Simulation summary

Q: What does HSE06 hybrid DFT give for substitutional zinc on the aluminum site (ZnAl) (next to 4 N) in Al$_{3}$N$_{2}$As in P6$_{3}$mc (site fraction 1/24)?
A: The average DOS within approximately ±0.4 eV of the Fermi level is 0.061 states/eV per atom.

Task: estimate the MS-B86bl result for a neutral carbon interstitial ($\mathrm{C_{i}}$) in Co$_{4}$Fe$_{3}$ in I4/mmm (supercell of 35 atoms).
Answer: average DOS within approximately ±0.4 eV of the Fermi level 0.508 states/eV per atom, spin polarization near the Fermi level -39.10 %, net magnetic moment of the simulation cell (spin only) 76.48 Bohr magnetons and largest atomic spin magnetic moment 2.906 Bohr magnetons

Task: estimate the optB88-vdW result for substitutional nitrogen on the oxygen site (NO) (next to 2 W) in TiWO$_{4}$ in Pmc2$_{1}$ (site fraction 1/16).
Answer: average DOS within approximately ±0.4 eV of the Fermi level 0.412 states/eV per atom

Q: What does r2SCAN+SOC give for a neutral sulfur vacancy (VS) in Zr$_{2}$S in P6$_{3}$/mmc (supercell of 24 atoms)?
A: The average DOS within approximately ±0.4 eV of the Fermi level is 0.560 states/eV per atom.